Simulation summary

| Compound | Functional | Remark | Result |
|---|---|---|---|
| GeSe on ZrNI | r²SCAN+rVV10 with HSE06 band edges | this method failed a lab check: barrier for holes | valence band step from GeSe to ZrNI -0.414 eV |
| InAlAs (In fraction 0.0625)/In$_{0.5}$Ga$_{0.5}$As$_{0.625}$P$_{0.375}$ interface, pseudomorphic on In$_{0.0625}$Al$_{0.9375}$As(001) | HSE06 + spin-orbit coupling | - | conduction band step from In$_{0.0625}$Al$_{0.9375}$As to In$_{0.5}$Ga$_{0.5}$As$_{0.625}$P$_{0.375}$ -0.377 eV; valence band step from In$_{0.5}$Ga$_{0.5}$As$_{0.625}$P$_{0.375}$ to In$_{0.0625}$Al$_{0.9375}$As -0.427 eV; calculated bandgap of In$_{0.0625}$Al$_{0.9375}$As 1.973 eV; calculated bandgap of In$_{0.5}$Ga$_{0.5}$As$_{0.625}$P$_{0.375}$ 1.169 eV |
| Ir(111) in contact with WO$_{3}$(−101) | r²SCAN+rVV10 | this method failed a lab check: a work of adhesion's change between two substrates | work of interfacial separation per unit area 0.64 J/m²; work of adhesion (capped at twice the metal surface energy) 0.64 J/m²; equilibrium wetting angle θ$_{eq}$ 141 ° |
| cubic BAs(110)/rhombohedral CsICl$_{2}$(10-11) | r²SCAN+rVV10 with HSE06 band edges | - | valence band step from CsICl$_{2}$ to BAs 2.00 eV; conduction band step from CsICl$_{2}$ to BAs 0.55 eV |
| Si/SiGe (Ge fraction 0.96875) interface, pseudomorphic on Ge(110) | HSE06 + spin-orbit coupling | - | conduction band step from Si to Si$_{0.03125}$Ge$_{0.96875}$ 0.432 eV; valence band step from Si$_{0.03125}$Ge$_{0.96875}$ to Si -0.553 eV; calculated bandgap of Si 0.845 eV; calculated bandgap of Si$_{0.03125}$Ge$_{0.96875}$ 0.724 eV |
| a-SiO$_{2}$/largely crystalline HfO$_{2}$ with a layer of (Sn,Y)O$_{x}$, Sn:Y = 75:25 | r²SCAN | a learned potential made the glass | Vth change -0.056 V; thickness increase 2.720 Å; formation energy E$_{f}$ per cation (crystalline oxide reference) 0.579 eV |
| a-SiO$_{2}$/largely crystalline HfO$_{2}$ with a layer of (C,Gd)O$_{x}$, C:Gd = 50:50 | r²SCAN | a learned potential made the glass | Vth change -0.530 V; thickness increase 3.189 Å; formation energy E$_{f}$ per cation (crystalline oxide reference) -0.198 eV |
| cubic InAs(100)/tetragonal SnO(001) | r²SCAN+rVV10 with HSE06 band edges | - | valence band step from SnO to InAs 0.07 eV; conduction band step from SnO to InAs 0.12 eV |
| cubic InSb(100) on a monoclinic Y$_{2}$SiO$_{5}$(10-1) substrate | r²SCAN+rVV10 | - | interface separation energy 0.62 J/m²; shortest interatomic distance across the interface 2.24 Å; interface dipole Δ 0.27 eV |
| cubic LaCd(110) deposited on zinc-blende BeTe(110) | r²SCAN+rVV10 with HSE06 band edges | this method failed a lab check: a barrier's change between two metals on one substrate | n-type SBH 1.01 eV; p-type SBH 1.38 eV |
| zircon-type GdVO$_{4}$(110)/4H SiC(10-10) | r²SCAN+rVV10 with HSE06 band edges | 4f levels left out | valence band step from SiC to GdVO$_{4}$ -2.85 eV; conduction band step from SiC to GdVO$_{4}$ -1.54 eV |
| interface between ZrZn$_{2}$ and ZnO(000-1) | r²SCAN | - | interface energy -1.48 J/m² |
| 1L-SnSb$_{2}$Te$_{4}$/1L-InSe | r²SCAN+rVV10 with HSE06 band edges | - | conduction band step from InSe to SnSb$_{2}$Te$_{4}$ -0.377 eV |
| Pt(111) in contact with MgAl$_{2}$O$_{4}$(001) | r²SCAN+rVV10 | - | interface spacing 2.40 Å |
| zinc-blende BeTe(110) on a tetragonal InGaP$_{2}$(100) [zincblende (110)] substrate, lattice match 2 | r²SCAN+rVV10 | - | interface separation work (W$_{sep}$) 1.55 J/m²; shortest interatomic distance across the interface 2.13 Å; interface dipole Δ -0.23 eV |
| fcc Rh(111) deposited on InSe(0001) (P6$_{3}$/mmc) | r²SCAN+rVV10 with HSE06 band edges | this method failed a lab check: a barrier's change between two metals on one substrate | n-type SBH 0.07 eV; p-type SBH 1.05 eV |
| B2 ErMg(100) deposited on rhombohedral LaCuO$_{2}$(01-12) | r²SCAN+rVV10 with HSE06 band edges | this method failed a lab check: a barrier's change between two metals on one substrate; 4f levels left out | n-type SBH 0.51 eV; p-type SBH 3.30 eV |
| delafossite PtCoO$_{2}$(0001) on a cubic HfN(100) substrate | r²SCAN+rVV10 | - | interface separation energy 5.23 J/m²; shortest interatomic distance across the interface 2.47 Å; work function of PtCoO$_{2}$ minus that of HfN 3.09 eV |
| P63/mmc Cd(0001) on Pm-3m CsBr(110) | r²SCAN+rVV10 | this method failed a lab check: work of separation | interface separation energy 0.34 J/m² |
| GaSb/InPSb (Sb fraction 0.5625) interface, pseudomorphic on GaSb(001) | HSE06 + spin-orbit coupling | - | conduction band step from GaSb to InP$_{0.4375}$Sb$_{0.5625}$ -0.405 eV; valence band step from InP$_{0.4375}$Sb$_{0.5625}$ to GaSb 0.192 eV; calculated bandgap of GaSb 0.589 eV; calculated bandgap of InP$_{0.4375}$Sb$_{0.5625}$ 0.376 eV |
| ZrSe$_{2}$ monolayer on a W(111) electrode | r²SCAN+rVV10 with HSE06 band edges | this method failed a lab check: a barrier's change between two contacts, against spectra | n-type SBH 0.354 eV; p-type SBH 0.689 eV |
| bilayer MnSiTe3 | r²SCAN+rVV10 | this method failed a lab check: work of separation | separation work 0.305 J/m² |
| orthorhombic TlAgTe(001) on a cubic BAs(110) substrate | r²SCAN+rVV10 | - | interface separation energy 0.73 J/m²; shortest interatomic distance across the interface 2.26 Å; interface dipole Δ -1.03 eV |
| HfSSe on WSSe | r²SCAN+rVV10 | - | binding energy E$_{b}$ 15.87 meV/Å^2; interlayer separation 3.522 Å; interface dipole Δ 0.073 eV |
| hexagonal NiAs(10-10) on a tetragonal ZrO$_{2}$(100) substrate | r²SCAN+rVV10 | this method failed a lab check: work of separation | interface separation energy 0.72 J/m² |
| trigonal Te(10-10) on an α-GaGeTe(0001) substrate | r²SCAN+rVV10 | - | interface separation energy 0.25 J/m²; shortest interatomic distance across the interface 3.66 Å; interface dipole Δ 0.07 eV |
| a-Al$_{0.5}$Y$_{0.5}$O$_{0.91}$N$_{0.39}$/GaN | r²SCAN with hybrid band edges | a learned potential made the glass; this method failed a lab check: barrier for electrons | electron injection barrier 1.515 eV |
| Pb(111) in contact with TaN-terminated ε-TaN-type TaN(11−21) | r²SCAN+rVV10 | - | work of interfacial separation per unit area 1.57 J/m²; work of adhesion (capped at twice the metal surface energy) 0.93 J/m²; equilibrium wetting angle θ$_{eq}$ 0 °; interface spacing 2.36 Å |
| hexagonal SrAg$_{5}$(10-10) on an orthorhombic GeS(100) substrate | r²SCAN+rVV10 | this method failed a lab check: work of separation | interface separation energy 0.93 J/m² |
| a-Al$_{2}$O$_{3}$/crystalline W$_{3}$AlN$_{4}$ interface | r²SCAN | a learned potential made the glass; this method failed its lab check | EWF 4.007 eV |
| 1L-WSi$_{2}$N$_{4}$/1L-MoSeS | r²SCAN+rVV10 with HSE06 band edges | - | conduction band step from MoSeS to WSi$_{2}$N$_{4}$ 1.407 eV |
| orthorhombic ZnSb(010) on an orthorhombic CsS(101) substrate | r²SCAN+rVV10 | - | interface separation energy 0.18 J/m²; shortest interatomic distance across the interface 3.73 Å; interface dipole Δ 1.34 eV |